DFT results

(101)-oriented β-Sn surface (I41/amd), film thickness 22.7 Å
functional: DFT (PBE)
specific surface energy: 0.42 J m⁻²
experiment: Sn (I41/amd): mean surface energy 0.685 J/m² (at the melting point)